Compound & Space group & System & Method & Result \\
\hline
tetragonal Fe$_9$PdPt$_2$ & P4/mmm, #123 & ε_[001] = -1%, uniaxial & GGA-PBEsol & length of lattice vector a 3.692 Å; c-axis length 10.91 Å; density 11.15 g/cm³; average nearest-neighbor distance 2.589 Å; shortest Fe–neighbor distance in the first coordination shell 2.586 Å; longest Fe–neighbour distance in the first coordination sphere 2.611 Å \\
monoclinic Sr$_6$AsP$_2$At$_3$ & C2/c, #15 & - & r2SCAN meta-GGA & orientationally averaged effective hole mass (harmonic average) 0.695 m_e; relative energy vs. the C2/m ordering with 67% heteroatomic pairs 0.000 meV atom⁻¹ \\